First-principles data

MnRh3Si2 (P21/m)
functional: r²SCAN
crystal density: 8.50 g/cm^3
decomposition energy (negative if stable): 2 meV per atom
E_coh: 5.60 eV/atom
DOS at the Fermi level: 0.44 per eV per atom

LuZnPS (P63mc, #186)
functional: r2SCAN+rVV10
crystal density: 6.18 g/cm^3
decomposition energy (negative if stable): 7 meV per atom
E_coh: 4.61 eV/atom

VNiGe (Pnma, #62)
functional: r²SCAN
crystal density: 7.66 g/cm^3
decomposition energy (negative if stable): -55 meV per atom
E_coh: 4.80 eV/atom
DOS at the Fermi level: 0.15 per eV per atom

MgVO3 (P-1)
functional: r²SCAN
crystal density: 4.10 g/cm^3
decomposition energy (negative if stable): 24 meV per atom
E_coh: 5.77 eV/atom

NaV2O4 (C2/m, #12)
functional: PBE
crystal density: 3.79 g/cm^3
decomposition energy (negative if stable): 72 meV per atom
E_coh: 5.70 eV/atom
DOS at the Fermi level: 0.46 per eV per atom

ZnMn2Te4 (Fd-3m)
functional: r²SCAN
crystal density: 5.94 g/cm^3
decomposition energy (negative if stable): 39 meV per atom
E_coh: 2.89 eV/atom
DOS at the Fermi level: 0.38 per eV per atom

fluorite-type AuGa2
functional: PBE
crystal density: 9.33 g/cm^3
E_coh: 3.01 eV/atom
DOS at the Fermi level: 0.33 per eV per atom

Mg3Sc2Si3O12 (I-42d, #122)
functional: r²SCAN
crystal density: 3.46 g/cm^3
decomposition energy (negative if stable): 26 meV per atom
E_coh: 6.32 eV/atom

LaPt2GeSi (P4/nmm)
functional: r²SCAN
crystal density: 11.09 g/cm^3
decomposition energy (negative if stable): -1 meV per atom
E_coh: 5.89 eV/atom
DOS at the Fermi level: 0.51 per eV per atom

K2NiF4-type Rb2MgF4 (I4/mmm, #139)
functional: r²SCAN
crystal density: 3.98 g/cm^3
decomposition energy (negative if stable): -9 meV per atom
E_coh: 4.33 eV/atom

Zn5(ClO4)(NO3)9 (P1)
functional: r2SCAN+rVV10
crystal density: 3.21 g/cm^3
E_coh: 3.64 eV/atom

Cs2KAg3P2 (R-3m)
functional: r2SCAN+rVV10
crystal density: 4.79 g/cm^3
decomposition energy (negative if stable): 64 meV per atom
E_coh: 2.74 eV/atom

NbMoS2Br2 (Imm2, #44), spin polarisation off
functional: r2SCAN+rVV10
crystal density: 5.31 g/cm^3
E_coh: 4.72 eV/atom

MnFeGe (Pnma, #62)
functional: r²SCAN
crystal density: 7.62 g/cm^3
E_coh: 4.08 eV/atom
DOS at the Fermi level: 0.309 per eV per atom

BaP2N4 (P-31m, #162)
functional: r²SCAN
crystal density: 4.58 g/cm^3
decomposition energy (negative if stable): 7 meV per atom
E_coh: 5.03 eV/atom

vanadomalayaite (CaVSiO5)
functional: r2SCAN+U
crystal density: 3.68 g/cm^3
decomposition energy (negative if stable): -13 meV per atom